Simulation summary

| Formula | Symmetry | Functional | Cohesive energy E_coh from diffusion quantum Monte Carlo [eV atom⁻¹] | lab value |
|---|---|---|---|---|
| NaMgF3 | Pnma | diffusion Monte Carlo on cohesion (with LDA's fixed nodes) | 4.62 | - |
| cubic dicalcium silicide | Fm-3m | diffusion Monte Carlo on cohesion (with LDA's fixed nodes) | 3.29 | - |
| hexagonal ScHSe | P-6m2 | diffusion Monte Carlo on cohesion (with LDA's fixed nodes) | 4.33 | - |
| tetragonal RbBrF2 | I4/mcm | diffusion Monte Carlo on cohesion (with LDA's fixed nodes) | 2.66 | - |
| monoclinic C2H7N | P21/c | diffusion Monte Carlo on cohesion (with LDA's fixed nodes) | 3.89 | - |
| monoclinic CuKH2 | C2/c | diffusion Monte Carlo on cohesion (with LDA's fixed nodes) | 2.27 | - |
| orthorhombic AlBaPH2 | Pnma | diffusion Monte Carlo on cohesion (with LDA's fixed nodes) | 3.41 | - |
| triclinic strontium metasilicate | P-1 | diffusion Monte Carlo on cohesion (with LDA's fixed nodes) | 6.22 | - |
| orthorhombic scandium oxychloride | Pmmn | diffusion Monte Carlo on cohesion (with LDA's fixed nodes) | 6.02 | - |
| As2TeSe2 | R3m | diffusion Monte Carlo on cohesion (with LDA's fixed nodes) | 2.65 | - |
| La2CCl2 | R-3m | diffusion Monte Carlo on cohesion (with LDA's fixed nodes) | 5.51 | - |
| elpasolite cesium sodium lanthanum bromide | Fm-3m | diffusion Monte Carlo on cohesion (with LDA's fixed nodes) | 3.73 | - |
| β-selenium dioxide | Pmc21 | diffusion Monte Carlo on cohesion (with LDA's fixed nodes) | 3.29 | - |
| rhombohedral aluminum carbide | - | diffusion Monte Carlo on cohesion (with LDA's fixed nodes) | 5.50 | - |
| orthorhombic Y4SbO4Br | Cmmm | diffusion Monte Carlo on cohesion (with LDA's fixed nodes) | 6.50 | - |
| ZrNCl | R-3m | diffusion Monte Carlo on cohesion (with LDA's fixed nodes) | 6.11 | - |
| monoclinic ZrO2 | P21/c | diffusion Monte Carlo on cohesion (with LDA's fixed nodes) | 7.69 | cohesive energy = 7.63 eV per atom (monoclinic, atomization enthalpy at 298 K, thermochemical cycle) |
| triclinic AlPNCl5 | P-1 | diffusion Monte Carlo on cohesion (with LDA's fixed nodes) | 3.52 | - |
| Mg3SbN | Pm-3m | diffusion Monte Carlo on cohesion (with LDA's fixed nodes) | 3.11 | - |
| xenotime-type scandium arsenate | - | diffusion Monte Carlo on cohesion (with LDA's fixed nodes) | 5.49 | - |
| monoclinic KSeO3 | P21/m | diffusion Monte Carlo on cohesion (with LDA's fixed nodes) | 3.61 | - |
| orthorhombic chloryl fluoride | P212121 | diffusion Monte Carlo on cohesion (with LDA's fixed nodes) | 1.99 | - |
| monoclinic iodine dioxide | P21/c | diffusion Monte Carlo on cohesion (with LDA's fixed nodes) | 2.23 | - |
| rocksalt potassium hydride | - | diffusion Monte Carlo on cohesion (with LDA's fixed nodes) | 1.92 | cohesive energy = 1.89 eV per atom |
| spinel magnesium scandium selenide | Fd-3m | diffusion Monte Carlo on cohesion (with LDA's fixed nodes) | 4.59 | - |
| zinc-blende BeSe | F-43m | diffusion Monte Carlo on cohesion (with LDA's fixed nodes) | 3.95 | cohesive energy = 3.76 eV per atom (heats of formation) |
| monoclinic ditellurium chloride | C2/m | diffusion Monte Carlo on cohesion (with LDA's fixed nodes) | 2.20 | - |
| monoclinic MgNaI3 | C2/m | diffusion Monte Carlo on cohesion (with LDA's fixed nodes) | 2.69 | - |
| orthorhombic bromine pentafluoride | Cmc21 | diffusion Monte Carlo on cohesion (with LDA's fixed nodes) | 1.71 | - |
| trigonal Be11B2C5 | P3m1 | diffusion Monte Carlo on cohesion (with LDA's fixed nodes) | 5.04 | - |
| hexagonal cesium orthoborate | P63/m | diffusion Monte Carlo on cohesion (with LDA's fixed nodes) | 4.37 | - |
| NaSc(CO3)2 | R-3 | diffusion Monte Carlo on cohesion (with LDA's fixed nodes) | 5.95 | - |